Computed values

Task: estimate the MACE-MPA-0+D3(BJ) (machine-learned potential) result for ScAlO3 (space group C2/m, monoclinic).
Answer: ΔE_f -3.49 eV/atom

Task: estimate the PET-OMAD-S+D3(BJ) (machine-learned potential) result for Bi2Sb4Te9 (space group P-3m1, trigonal).
Answer: ΔE_f -0.15 eV/atom

Q: What does MACE-MPA-0 (machine-learned potential) give for Co3Si2 (space group P-6m2, hexagonal)?
A: The ΔE_f is -0.35 eV/atom.

Q: What does r²SCAN give for CuPt-ordered InAs0.5Sb0.5 (remark: doubtful: it includes the strain energy of another functional's geometry)?
A: The ΔE_f is -0.29 eV/atom.